Simulation summary

DFT-r2SCAN gives P-segregated Ru(0001)/α-quartz SiO<sub>2</sub>(0001) coincidence interface, O-terminated (most stable interstitial site, one solute atom per 0.82 nm², matched at 13:4 surface cells, rotated by 13.9°, SiO2 strained by -0.9% and -0.9%) (remark: not checked against measurements; an idealized interface, with no sites tried inside the SiO2) an energy change on moving the solute from a substitutional site in bulk Ru to the segregation site of -2.22 eV.
rev-vdW-DF2 predicts that an ordered monolayer of the phosphonic acid C6H6F9O3P (R-PO(OH)2 → RPO3H* + ½ H2, R = 1H,1H,2H,2H-perfluorohexyl) on pristine (111) facet of Cu (3.04 molecules per nm², 1 per cell) (remark: this kind of calculation missed its lab check; such tilts were far too large) has a tilt angle of the tails relative to the surface normal of 50 degrees.
r2SCAN+rVV10 on rev-vdW-DF2 geometries gives an ordered monolayer of the phosphonic acid C10H6F17O3P (R-PO(OH)2 → RPO3H* + H*, R = 1H,1H,2H,2H-perfluorodecyl, H* on a surface anion) on clean monoclinic HfO<sub>2</sub>(001) (1.9 molecules per nm², 1 per cell) (remark: this kind of calculation missed its lab check; such changes were mostly too negative; protons moved, so the layer isn't quite the equation's product; includes a rearrangement of the surface; the reference surface relaxed to a lower form) a work function shift ΔΦ on coating (vacuum-level step, excluding band bending) of -0.80 eV.
HSE06 on r2SCAN geometries gives a Zn atom (bonded to 5 O; to 4 O without the defect; 3.43 Å from the defect) at an O vacancy holding one H (charge -1; as H on metal; the missing O was bonded to 2 Ga and 2 Zn; nearest metals Ga at 1.3 Å, Zn at 1.8 Å, Zn at 2.0 Å, Zn at 3.1 Å and Ga at 3.6 Å) in amorphous In-Ga-Zn-O (In:Ga:Zn = 1:3:6) (remark: such values missed their lab check; a learned potential made the glass; metals trap two of the electrons, and in HSE06 such forms are almost never as stable as charge +1; includes a lasting rearrangement of the glass) a ⁶⁷Zn C_Q of 17.8 MHz.
r2SCAN+rVV10//rev-vdW-DF2 gives the reaction BF* + H* → HF* + B* on Mo(321) (remark: the same calculation in rev-vdW-DF2 missed its lab check; only an estimate, as no saddle converged) a transition-state energy relative to the separately adsorbed reactants of 1.72 eV.
optB88-vdW//rev-vdW-DF2 gives the dissociation of adsorbed NH<sub>2</sub>N into adsorbed NH<sub>2</sub> and N on Mo/N-terminated β-Mo<sub>2</sub>N(001) (remark: not checked against measurements) a Δ<sub>r</sub>E for separately adsorbed species of -1.83 eV.
ωB97X-D3(BJ) gives gaseous MnI2⁻ (quintet, anion of: manganese diiodide) a harmonic frequency 1 of 4 (lowest to highest) of 64 cm⁻¹, a harmonic frequency 2 of 4 (lowest to highest) of 64 cm⁻¹, a harmonic frequency 3 of 4 (lowest to highest) of 131 cm⁻¹ and a harmonic frequency 4 of 4 (lowest to highest) of 297 cm⁻¹.
optB88-vdW//rev-vdW-DF2 predicts that the formation of AlH<sub>2</sub>* and N(CH<sub>3</sub>)<sub>3</sub>* from AlH<sub>2</sub>(N(CH<sub>3</sub>)<sub>3</sub>)* on the (0001)-oriented Ru surface (remark: the same calculation in rev-vdW-DF2 missed its lab check) has an E<sub>a</sub> from the adsorbed reactant of 1.25 eV.
r2SCAN+rVV10 gives a surface Si atom (bonded to 4 Ni and Si, and to C of the adsorbate; 0.2 Å above the adsorbate-free surface's top heavy atom) beside reacted AlMeCl2 (split into AlCl2 (on Ni and Si) and CH3 (on Si)) on clean (010) face of orthorhombic NiSi (Pnma, shortest axis b) (coverage 0.89 per nm²) (remark: the thin slab distorts; the surface is metastable, as it has a lower form; other products may be lower) a min. Si-Ni bond distance of 2.28 Å, a maximum bond distance r<sub>max</sub>(Si–Ni) of 2.48 Å, an interatomic distance between bonded Si atoms of 2.54 Å and a Si(surface)-C(adsorbate) bond distance of 1.89 Å.
ωB97M-V//ωB97X-D3(BJ) predicts that the gas-phase dissociative ionization e⁻ + TiCl3(SMe) → TiCl2(SMe) + Cl⁺ + 2 e⁻ (remark: not checked against measurements) has a thermochemical threshold at 0 K of 16.81 eV.
DFT-r2SCAN predicts that the jump of one host La atom into a neighboring La vacancy in Al<sub>2</sub>La in Fd-3m (3.52 Å jump with fractional vector 0.25, 0.25, 0.25) (remark: not checked against measurements) has a migration barrier of 0.65 eV.
DFT-r2SCAN predicts that Sr<sub>3</sub>Tl<sub>5</sub> in Cmcm (r2SCAN structure, axes b < a < c) has a product of bulk resistivity and electron mean free path for current along a, with constant mean free path of 33.6 ×10⁻¹⁶ Ω m², a ρλ along the b axis at constant λ of 33.1 ×10⁻¹⁶ Ω m², a c-axis ρ₀λ figure of merit in the constant-mean-free-path approximation of 25.6 ×10⁻¹⁶ Ω m² and a ρλ (constant λ, from direction-averaged σ) of 30.3 ×10⁻¹⁶ Ω m².
PBE0-D3(BJ) predicts that the gas-phase reaction As(OMe)3 + H2O → As(OH)(OMe)2 + MeOH (remark: not checked against measurements; the barrier from the reactants' complex may be much higher) has a one-step activation enthalpy at 298 K relative to the separated reactants of 91.8 kJ mol⁻¹ and a ΔS^‡ of the elementary step at 298 K and 1 bar, vs. separated reactants of -163 J/(mol K).
PBE0-D3(BJ)//ωB97X-D3(BJ) gives the product complex of the gas-phase ligand exchange Sn(CH3)4 + AlH3 → SnH(CH3)3 + AlH2(CH3) (singlet) (remark: not checked against measurements) a 298 K enthalpy referenced to the isolated reactants of -65.9 kJ mol⁻¹.
r2SCAN+rVV10 gives polar Pca2₁ HfO<sub>2</sub> containing Y on 6.25% of cation sites together with compensating O-site vacancies on 1.56% of O sites ((001) film at -2% biaxial strain, one quasi-random Hf30Y2O63 cell, single domain, axis 1 the long one and 3 along the polarization as counted from fluorite) (remark: not checked against measurements) a substrate-clamped piezoelectric constant d<sub>33</sub>,f in the out-of-plane direction of -2.00 pm/V.
DFT-r2SCAN gives N on O's site in amorphous InGaZnO4 of low density (5.53 g/cm³) (charge -1, as a nitride ion, with N bonded to Zn at 1.87 Å, Zn at 1.92 Å, Ga at 1.96 Å, In at 2.13 Å) (remark: a learned potential made the glass) a highest harmonic LVM wavenumber of the defect in a rigid host of 698 cm⁻¹ and a Bader partial charge on that nitrogen of -1.54 e.
DFT-r2SCAN predicts that the Σ9 (771)/(-5-57)[1-10] asymmetric tilt grain boundary in diamond-cubic C (remark: not checked against measurements; a lower structure may exist) has an E<sub>GB</sub> of 2.904 J/m2 and a grain boundary excess volume per unit area of 0.14 Å.
DFT-HSE06 gives the point defect Cr<sub>Ge</sub> in zinc-blende GeSi a minimum Cr–Si interatomic distance in charge state 0 of 2.43 Å, a magnitude of the Cr displacement from its lattice site for defect charge 0 of 0.14 Å, a minimum Cr–Si interatomic distance in charge state -1 of 2.39 Å and a magnitude of the Cr displacement from its lattice site for defect charge -1 of 0.09 Å.
ωB97M-V/SMD//B3LYP-D4 predicts that the H<sub>3</sub>PO<sub>4</sub>-aided reaction of Si(NH<sub>2</sub>)<sub>2</sub>F-NH<sub>2</sub> (SiN cluster model) with liquid water to break the Si-N bond (3 further explicit waters, etchant at 1 mol/L, associative path) (remark: this method missed its lab check; ωB97M-V's Si-N barriers are far below those from measured etch rates) has a gas-phase electronic energy component of the Gibbs free energy of activation at 25 °C of 125.8 kJ mol⁻¹, a contribution of implicit solvation to the free energy of activation at 25 °C of -27.6 kJ mol⁻¹, a ZPE contribution to ΔG‡ at 25 °C of -0.2 kJ mol⁻¹, a thermal enthalpy correction to ΔG‡ (excluding ZPE) at 25 °C of -3.1 kJ mol⁻¹ and an activation entropy term −TΔS‡ at 25 °C of 4.6 kJ mol⁻¹.
rev-vdW-DF2 gives CH<sub>3</sub>CH(CH<sub>2</sub>)NC(CH<sub>3</sub>)O* → CH<sub>3</sub>CH(CH)NC(CH<sub>3</sub>)O* + H* on Co(0001) a C–H distance in the transition state, breaking bond of 1.62 Å, an abs(ν<sub>imag</sub>) at the TS, rigid slab of 865 cm⁻¹, a Bader charge on the adsorbate in the transition state (net) of -0.96 e and a ΔZPE‡ (forward) of -0.13 eV.
rev-vdW-DF2 predicts that the band of the rock of NH2 bonded to Hf and Si (mixed with the twist of NH2 bonded to Hf and Si; one mode per cell) at the reacting site before the step N-HfCl3* + NH3 → N-HfCl2(NH2)* + HCl (earlier: HfCl4 binds at N-H and loses Cl as HCl) on β-Si<sub>3</sub>N<sub>4</sub>(0001) with 6.0 NH<sub>2</sub>/nm² and 6.0 NH/nm² (1.5 nm² cell) (remark: not checked against measurements; less sure, as it couples to atoms that were held) has an integrated IR absorption intensity per cell, polarised along the surface normal of 1.7 km/mol.
optB86b-vdW gives a 5-layer stack of MoS2 in AbA BcB CaC AbA CaC stacking (sites lettered from the bottom, anions in capitals) (remark: not checked against measurements) a lattice constant set equal to that of the freestanding monolayer of 3.161 Å, an interlayer binding energy E<sub>b</sub> per interface of 25.23 meV/Å^2, a potential step ΔV (upper minus lower vacuum) of -119.2 mV and a vertical 2D polarization (up is positive) of -1.055 pC/m.
PBE0-D3(BJ)//ωB97X-D3(BJ) gives the formation of the NH<sub>3</sub>⁺/W(CO)<sub>4</sub>⁻ ion pair in electron collisions with free W(CO)<sub>4</sub>(NH<sub>3</sub>) molecules (remark: not checked against measurements) a thermochemical threshold at 0 K of 9.53 eV.
DFT-HSE06 gives PbNbS<sub>2</sub> in P6<sub>3</sub>/mmc (r2SCAN structure) a v<sub>F</sub> (Fermi-surface average) of 9.93 ×10⁵ m/s.